First-principles data

We ran DFT-r2SCAN on (100) cleavage through a layer of substitutional Mo on Cu sites in Cu in Fm3̄m (Mo areal density 3.92 nm⁻², i.e. 1 per 4 in-plane primitive cells, uncharged cell, interlayer spacing 1.79 Å at the cut) (remark: not checked against measurements) and found that its relaxed work of separation (both faces together) is 3.68 J/m².
When a Ga atom (bonded to 3 O and 1 H; to 4 O without the defect; 1.70 Å from the defect) at an O vacancy holding one H (charge +1; as H on metal; the missing O was bonded to 3 Ga; nearest metals Ga at 1.7 Å, Ga at 1.9 Å, Ga at 2.8 Å, Ga at 2.9 Å and Ga at 3.2 Å) in amorphous Ga2O3 is calculated with DFT-r2SCAN (remark: not checked against measurements; a learned potential made the glass; without the cell's charged background, about 0.2 eV higher per unit of positive charge; with the core hole its sign may differ), the initial-state Ga 1s binding-energy shift (relative to its element's mean in the defect-free film) is 0.29 eV and the initial-state Ga 1s binding-energy shift (relative to the same atom without the defect) is 0.53 eV.
We ran ωB97M-V//ωB97X-D3(BJ) on the gas-phase dissociative ionization e⁻ + Sn(OH)(iPr-amd) → Sn(iPr-amd)⁺ + OH + 2 e⁻ (iPr-amd: N,N'-diisopropylacetamidinato) (remark: not checked against measurements) and found that its thermochemical threshold energy at 0 K is 9.42 eV.
We ran optB88-vdW//rev-vdW-DF2 on the reaction SiH3Cl* → SiH3* + Cl* on Si-terminated C54-TiSi2(111) precovered with 3.9 (Cp) per nm² (simulation cell of 1.82 nm² in the surface plane) (remark: the same calculation in rev-vdW-DF2 missed its lab check on clean surfaces' barriers; the layer has a lower arrangement that the search missed; the surface itself rearranges; DFT didn't follow the whole path) and found that its activation barrier from the adsorbed reactant is 1.12 eV and its energy of the transition state relative to the gas-phase reactant is 0.61 eV.
When the point defect Mg_Zn in Zn₄SeS₃ in P4̄3m (atomically ordered alloy) is calculated with DD-RSH-CAM, the only stable charge is 0.00 e.
We ran DFT-HSE06 on Pt on Mg's site in MgZnO2 in Pmc21 (an ordered alloy) (remark: a charge may not be stable) and found that its lowest stable charge is -2 e.
When a slab model of the orthorhombic Pca21 Hf₀.₅Zr₀.₅O₂ (010) surface (free-standing, 6 cation layers) (polarization along c, Hf and Zr in alternating planes, 2×1 cell, clean surfaces, 2 Gd substituting for Hf and 1 O vacancy per 53 Å² cell, dopants in the central layers) is calculated with r²SCAN on r²SCAN+rVV10 geometries (remark: not checked against measurements; the doped film is only metastable; includes a rearrangement of a face), the solution energy (taking up bixbyite Gd2O3 and giving off monoclinic HfO2) is -0.162 eV per Gd and the magnitude of the change on doping in the vacuum-level step is 0.10 eV.
When interstitial H near the interface of Hf0.5Zr0.5O2/SiO2 on Si(001) (1.3 Å into the amorphous SiO2 from interface 1, the upper (001) face of Si against SiO2, bonded to 1 Si at charge +1, bonded to 1 Si at charge -1, Fermi level at the VBM of Si, against H2 molecules) is calculated with DFT-HSE06 (remark: one site in one model; not converged with the cell's size; its depth differs with its charge; not checked against measurements), the formation energy (charge -1) is 1.79 eV.